Calculated properties

compound & space group & case & method & result \\
\hline
LaAu & Pnma, no. 62 & - & r²SCAN & average volume per atom 27.5 Å3/atom \\
(100)-oriented ZrNbGa surface & I4/mmm, no. 139 & film thickness 7.6 Å & r2SCAN+SOC & near-Fermi-level density of states (DOS, window half-width ≈ 0.2 eV) 0.943 states/eV per atom \\